Computed values

hybrid DFT (HSE06) predicts that the (10-10) surface of LiYbCu2P2 in #164 (13.6 Å thin film) (remark: doubtful: it includes the strain energy of another functional's geometry) has a surface energy of 1.5 J/m2.
DFT (r2SCAN) predicts that the (11-20) surface of SrMg5P4 in #164 (4.2 Å thin film) has a surface energy of 0.9 J/m2.
DFT-PBEsol gives the (10-10) surface of InSbSe2 in R-3m (12.0 Å film) a surface energy of 0.3 J/m2.
DFT-PBEsol predicts that the (0 0 1) surface of Au2CuSn4 in #12 (17.6 Å thin film) has a surface energy of 0.6 J/m2.
BEEF-vdW gives the (1 0 0) surface of SrAu2P in #119 (4.3 Å thin film) a surface energy of 0.7 J/m2.
DFT (r2SCAN) predicts that the (1 0 0) surface of LaNb2Al4 in #139 (3.5 Å thin film) has a surface energy of 1.8 J/m2.
DFT (r2SCAN) predicts that the (11-20) surface of TiNbAl in #194 (9.2 Å thin film) has a surface energy of 2.3 J/m2.
DFT (r2SCAN) predicts that the (11-20) surface of RuPt in P-6m2 (6.9 Å film) has a surface energy of 2.5 J/m2.